First-principles data

| Compound | Symmetry | System | Theory | Result |
|---|---|---|---|---|
| wurtzite MgTe | P63mc | +3% shear strain between [11-20] and [0001] | PBEsol | lowest optical-branch frequency at the BZ center (negative for an imaginary mode) 36.30 cm-1; κl,avg (300 K) 7.944 W/(m·K); κL perpendicular to c at room temperature 7.642 W/(m·K); κL along the c axis at room temperature 8.547 W/(m·K); Tr(κL)/3 at room temperature with zero isotopic mass variance 8.167 W/(m·K) |
| hexagonal YAg2Al3 | P6/mmm | - | r²SCAN | lowest optical-branch frequency at the BZ center (negative for an imaginary mode) 83.23 cm-1 |
| rhombohedral Cs3Li3As2 | R-3m | - | WC | lowest optical-branch frequency at the BZ center (negative for an imaginary mode) 40.23 cm-1 |
| Mg2CdHgS2Se2 | Pmm2 | +3% biaxial strain in the (010) plane | PBEsol | lowest optical-branch frequency at the BZ center (negative for an imaginary mode) 29.64 cm-1 |
| rhombohedral Mg2SSe | R-3m | - | PBEsol | lowest optical-branch frequency at the BZ center (negative for an imaginary mode) 135.6 cm-1 |
| tetragonal PdIn2 | I4/mcm | -1.6% equibiaxial strain in (100) | MACE-MPA-0 (machine-learned potential) | lowest optical-branch frequency at the BZ center (negative for an imaginary mode) 64.55 cm-1 |
| monoclinic BaPb2SnTe4 | P2/m | - | SevenNet-l3i5 (machine-learned potential) | lowest optical-branch frequency at the BZ center (negative for an imaginary mode) -42.96 cm-1 |
| tetragonal CaFeCoP2 | I-4m2 | cell parameters taken from BaFeCoP2 | HSE06 | lowest optical-branch frequency at the BZ center (negative for an imaginary mode) 53.30 cm-1 |
| tetragonal Ag3CuAl4 | P4/mmm | - | PET-OMAD-S (machine-learned potential) | lowest optical-branch frequency at the BZ center (negative for an imaginary mode) 50.10 cm-1 |
| tetragonal TiPd2 | I4/mmm | - | vdW-DF2 | lowest optical-branch frequency at the BZ center (negative for an imaginary mode) 114.4 cm-1 |
| tetragonal BaLuIn2 | P4/mmm | - | HSE06 | lowest optical-branch frequency at the BZ center (negative for an imaginary mode) 64.27 cm-1 |
| tetragonal Ir2CuZn | P4mm | +1.5% [100] uniaxial strain, lateral dimensions fixed | MACE-MPA-0 (machine-learned potential) | lowest optical-branch frequency at the BZ center (negative for an imaginary mode) 101.7 cm-1 |